DFT results

r²SCAN+rVV10 run on O₂ on amorphous SiO₂ with 4.1 Si-CH₃ groups/nm², coverage 0.69 per nm², intact (remark: one small patch, and a learned potential made the glass; at best metastable, as a reacted form is lower in r2SCAN+rVV10) finished: surface deformation energy = 0.00 eV, deformation energy of the adsorbate = 0.00 eV, interaction energy of the strained adsorbate and surface in the distortion/interaction analysis = -0.14 eV, nonlocal dispersion contribution to the adsorption energy = -0.10 eV, change in vibrational zero-point energy (ZPE) due to adsorption = 0.01 eV, ω_max of the adsorbate (harmonic) = 1623 cm⁻¹